{"formula": "amorphous InGaZnO4", "case": "Ga atom (neighbours O at 1.79, 1.82 and 1.88 Å; nearest metal Zn at 3.10 Å; 1.86 Å from the defect) with the most spin in its sphere at an O vacancy (charge +1; the missing O was bonded to 1 In, 1 Ga and 2 Zn; nearest metals Ga at 1.9 Å, Zn at 2.0 Å, In at 2.5 Å, Zn at 2.6 Å and Zn at 3.3 Å)", "xc": "HSE06 on r2SCAN geometries", "remark": "not checked against measurements; a learned potential made the glass; it may ionize in a larger cell; this method's Ga and In couplings were 30 to 70% too small in two measured radicals; the isotropic part lacks core polarization; this form is never the stable one in HSE06", "⁶⁹Ga isotropic hyperfine coupling constant [MHz]": 1164, "⁶⁹Ga principal HFCC (smallest in magnitude) [MHz]": 1110, "intermediate-magnitude principal component of the gallium-69 hyperfine interaction [MHz]": 1113, "⁶⁹Ga hyperfine principal value (largest in magnitude) [MHz]": 1268}
{"formula": "α-cristobalite SiO2(101) with 4.9 Si-CH3 per nm²", "case": "F atom (in FXe; bonded to Xe) of reacted XeF2 (split into CH3FXe (with CH3 from the slab, with no bond to the surface) and F (on Si)), coverage 0.61 per nm²", "xc": "HSE06 ΔSCF on r2SCAN+rVV10 geometries", "remark": "its lab check passed, but had no case like this; other products may be lower", "binding energy Eb of the fluorine 1s level with respect to the vacuum level of the surface without adsorbates (calibrated to one measured line) [eV]": 686.92}
{"formula": "the reaction Rh(C2H4)2(acac)(g) + 8 H2O(g) → Rh(s) + 2 C2H4(g) + 5 CO2(g) + 23/2 H2(g)", "case": "acac: acetylacetonate", "xc": "r2SCAN+rVV10//rev-vdW-DF2", "remark": "this method missed its lab check, putting depositions too far uphill", "electronic reaction energy ΔEr [eV]": 5.71, "free energy change of the reaction at 200 °C, 1 bar of each gas [eV]": -1.82, "free energy change of the reaction at 300 °C, 1 bar of each gas [eV]": -2.93, "free energy change of the reaction at 400 °C, 1 bar of each gas [eV]": -4.06}
{"formula": "YBi2Cu2O4Se2", "sg": "I4/mmm", "case": "r2SCAN structure", "xc": "r2SCAN", "vF (Fermi-surface average) [×10⁵ m/s]": 3.44}
{"formula": "amorphous In-Ga-Zn oxide (In:Ga:Zn = 1:1:4)", "case": "In atom (bonded to 5 O; to 6 O without the defect; 3.31 Å from the defect) at interstitial H (charge -1; as H on metal; nearest metals Zn at 1.6 Å, Zn at 1.8 Å, In at 2.9 Å, Zn at 3.0 Å and In at 3.3 Å)", "xc": "LAK on r2SCAN geometries", "remark": "such values missed their lab check, which had only other elements; a learned potential made the glass; usually not the lowest form at this charge", "¹¹⁵In NMR quadrupolar coupling parameter C_Q [MHz]": 250}
{"formula": "clean Si(001)-2x1, Ge top layer", "case": "reaction SiH2Cl2(g) → SiHCl2* + H* (dissociative adsorption) at the two atoms of one dimer (bare Ge and bare Ge), slab model with a 2.36 nm² lateral cell", "xc": "r2SCAN+rVV10", "remark": "this method missed its lab check on barriers", "activation barrier from the adsorbed state [eV]": 0.58, "transition-state energy relative to the separated reactants [eV]": 0.10, "Ea,rev [eV]": 1.91, "overall energy barrier (largest rise from any state to a later one) [eV]": 0.58}
{"formula": "hydroxyl-terminated monoclinic-phase HfO2(001) carrying 7.6 bridging OH groups per nm², after 1.9 OH groups per nm² were each replaced by one Cl", "case": "periodic surface cell, 1.05 nm² in area", "xc": "r2SCAN+rVV10", "mean Bader charge of added Cl bonded to 1 Hf [e]": -0.71, "⟨d(Cl–Hf)⟩ for added Cl bonded to 1 Hf [Å]": 2.504}
{"formula": "initially bare wurtzite ZnO(10-10) after replacing 6.0 O per nm² by 2 F apiece", "case": "periodic surface cell, 1.34 nm² in area", "xc": "rev-vdW-DF2//r2SCAN+rVV10", "vacuum-level shift ΔE_vac from the unmodified surface, with the slab-interior potential as reference [eV]": 1.25}